Simulation summary

## Ca3Co2Ga7 (space group Cmmm)
r²SCAN results
mean Bader atomic volume of calcium: 14.3 Å3
mean Bader atomic volume of cobalt: 15.2 Å3
mean Bader atomic volume of gallium: 22.3 Å3